Calculated properties

crystal & case & method & remark & result \\
\hline
adsorbate-free Cu(100) surface & ordered monolayer of the phosphonic acid C6H7O3P (R-PO(OH)2 → RPO3* + H2, R = phenyl), molecular coverage 4.51 nm⁻², 2 per periodic cell & optB88-vdW on rev-vdW-DF2 geometries & this kind of calculation missed its lab check; such changes were mostly too negative; noisy by about 0.05 eV & work-function modification Δϕ due to the coating -0.08 eV \\
unmodified HfO₂(1̄11) in the monoclinic phase & ordered monolayer of the thiol C11H25NS (R-SH → RS* + H*, R = 11-aminoundecyl, H* on a surface anion), molecular coverage 4.58 nm⁻², 2 per periodic cell & r2SCAN+rVV10 on rev-vdW-DF2 geometries & this kind of calculation missed its lab check; such changes were mostly too negative; protons moved, so the layer isn't quite the equation's product & change in work function after coating, taken as the vacuum-level step with band bending neglected -0.43 eV \\
unmodified WO₃(001) in the monoclinic phase & ordered monolayer of the phosphonic acid C11H25O3P (R-PO(OH)2 → RPO3H* + H*, R = undecyl, H* on a surface anion), molecular coverage 1.84 nm⁻², 1 per periodic cell & rev-vdW-DF2 & this kind of calculation missed its lab check; such changes were mostly too negative; protons moved, so the layer isn't quite the equation's product & change in work function after coating, taken as the vacuum-level step with band bending neglected -1.24 eV \\
adsorbate-free Au(111) surface & ordered monolayer of the thiol C4H10S (R-SH → RS* + ½ H2, R = butyl), molecular coverage 3.92 nm⁻², 2 per periodic cell & r2SCAN+rVV10 on rev-vdW-DF2 geometries & this kind of calculation missed its lab check; without the metal adatoms that real thiolates bind; such changes were mostly too negative; without the herringbone reconstruction & work-function modification Δϕ due to the coating -1.25 eV \\
adsorbate-free Mo(110) surface & ordered monolayer of the phosphonic acid C2H7O3P (R-PO(OH)2 → RPO3H* + ½ H2, R = ethyl), molecular coverage 4.77 nm⁻², 1 per periodic cell & r2SCAN+rVV10 on rev-vdW-DF2 geometries & this kind of calculation missed its lab check; such changes were mostly too negative & work-function modification Δϕ due to the coating -2.83 eV \\
adsorbate-free W(110) surface & ordered monolayer of the sulfonic acid C6H6O3S (R-SO3H → RSO3* + ½ H2, R = phenyl), molecular coverage 4.72 nm⁻², 2 per periodic cell & BEEF-vdW on rev-vdW-DF2 geometries & this kind of calculation missed its lab check; such changes were mostly too negative & work-function modification Δϕ due to the coating -3.14 eV \\
TiO₂ (anatase, (101) surface, no adsorbates) & ordered monolayer of the thiol C18H38S (R-SH → RS* + H*, R = octadecyl, H* on a surface anion), molecular coverage 2.58 nm⁻², 1 per periodic cell & rev-vdW-DF2 & this kind of calculation missed its lab check; such changes were mostly too negative; protons moved, so the layer isn't quite the equation's product & change in work function after coating, taken as the vacuum-level step with band bending neglected -1.30 eV \\
unmodified ZrO₂(1̄11) in the monoclinic phase & ordered monolayer of the sulfonic acid C18H38O3S (R-SO3H → RSO3* + H*, R = octadecyl, H* on a surface anion), molecular coverage 4.51 nm⁻², 2 per periodic cell & BEEF-vdW on rev-vdW-DF2 geometries & this kind of calculation missed its lab check; such changes were mostly too negative & change in work function after coating, taken as the vacuum-level step with band bending neglected -0.27 eV \\
clean Cu₂O(111) & ordered monolayer of the alcohol C10H5F17O (R-OH → RO* + H*, R = 1H,1H,2H,2H-perfluorodecyl, H* on a surface anion), molecular coverage 1.61 nm⁻², 1 per periodic cell & BEEF-vdW on rev-vdW-DF2 geometries & this kind of calculation missed its lab check; such changes were mostly too negative; a non-stoichiometric surface may be more stable; protons moved, so the layer isn't quite the equation's product; includes a rearrangement of the surface; the reference surface relaxed to a lower form & change in work function after coating, taken as the vacuum-level step with band bending neglected -1.00 eV \\
α-Al₂O₃ (surface orientation (0001), no adsorbates) & ordered monolayer of the carboxylic acid C9H18O2 (R-COOH → RCOO* + H*, R = octyl, H* on a surface anion), molecular coverage 2.56 nm⁻², 1 per periodic cell & r2SCAN+rVV10 on rev-vdW-DF2 geometries & this kind of calculation missed its lab check; such changes were mostly too negative & change in work function after coating, taken as the vacuum-level step with band bending neglected -1.21 eV \\
clean TiN(100) & ordered monolayer of the carboxylic acid C3H6O2 (R-COOH → RCOO* + ½ H2, R = ethyl), molecular coverage 4.48 nm⁻², 2 per periodic cell & BEEF-vdW on rev-vdW-DF2 geometries & this kind of calculation missed its lab check; such changes were mostly too negative & work-function modification Δϕ due to the coating 0.26 eV \\